Task: estimate the LDA on r²SCAN+rVV10 geometries result for (0001)-oriented wurtzite Al₀.₆₇Sc₀.₃₃N between short-circuited titanium-terminated TiN(111) electrodes (8 cation planes thick, ordered alloy with zigzag chains of the rarer cation, rock-salt TiN strained to fit the film, abrupt single-domain model, polarized from bottom to top, with one added N atom in the top electrode, one per 55 Å², neutral cell) (remark: not checked against measurements; the electrode is strained by up to 5.6%).
Answer: E_f of the added N vs. N₂ at 0 K (uncorrected) 4.87 eV